DFT results

When C1 Mo1 Ta1 (C2/m, monoclinic) is calculated with LDA, the ΔE$_f$ is -0.4 eV atom⁻¹.
When Bi1 F4 Tl1 (P2$_1$/m, monoclinic) is calculated with r2SCAN+rVV10, the ΔE$_f$ is -2.4 eV atom⁻¹.
We ran r²SCAN on ordered Cu$_2$Hg$_{0.6}$Zn$_{0.4}$GeS$_4$ (C2, monoclinic) and found that its ΔE$_f$ is -0.5 eV atom⁻¹.
When SrNi10Sb6 (Pnma) is calculated with r²SCAN, the ΔE$_f$ is -0.2 eV atom⁻¹.
We ran GGA-PBEsol on Fe3 Ga1 Si2 (P6/mmm, hexagonal) and found that its ΔE$_f$ is -0.4 eV atom⁻¹.
When Nb2 Pt1 Se7 (C2/m, monoclinic) is calculated with r2SCAN+D4, the ΔE$_f$ is -0.7 eV atom⁻¹.
We ran r²SCAN on Cr1 Ru1 Ta2 (Fm$\bar{3}$m, cubic) and found that its ΔE$_f$ is -0.3 eV atom⁻¹.
When cadmium polonide (F$\bar{4}$3m, cubic) is calculated with r²SCAN, the ΔE$_f$ is -0.4 eV atom⁻¹.
We ran r2SCAN+rVV10 on Hg4 Na8 Rb1 (I4/mmm, tetragonal) and found that its ΔE$_f$ is -0.1 eV atom⁻¹.
When Al1 Ga14 O24 Ti1 (P1, triclinic) is calculated with r²SCAN, the ΔE$_f$ is -2.2 eV atom⁻¹.
When Pd2Pt5Zn (I4/mmm) is calculated with r²SCAN, the ΔE$_f$ is -0.2 eV atom⁻¹.
When In31 Mn1 O32 (I4mm, tetragonal) is calculated with HSEsol, the ΔE$_f$ is -1.4 eV atom⁻¹.